When vanadium disulfide in P-3m1, trigonal (constrained to the SeS<sub>2</sub> lattice) is calculated with PBEsol+DMFT, the largest lasting moment of a d shell in the paramagnet is 1.005 μB, the largest instantaneous moment of a d shell is 1.927 μB and the mass enhancement of the quasiparticles is 1.960. We ran PBEsol+DMFT on Fe<sub>2</sub>Sb<sub>3</sub> in R-3c, rhombohedral (+1.5% (0001) biaxial strain, out-of-plane dimension fixed) and found that its largest lasting moment of a d shell in the paramagnet is 0.488 μB, its largest instantaneous moment of a d shell is 1.782 μB and its mass enhancement of the quasiparticles is 1.574. When Ti<sub>2</sub>FeCo<sub>2</sub> in Immm, orthorhombic (+2% uniaxial deformation along [001]) is calculated with PBEsol+DMFT, the largest lasting moment of a d shell in the paramagnet is 1.096 μB, the largest instantaneous moment of a d shell is 2.025 μB and the mass enhancement of the quasiparticles is 1.915. When ScCuF<sub>6</sub> in R-3m, rhombohedral is calculated with PBEsol+DMFT, the largest lasting moment of a d shell in the paramagnet is 1.779 μB and the largest instantaneous moment of a d shell is 1.831 μB.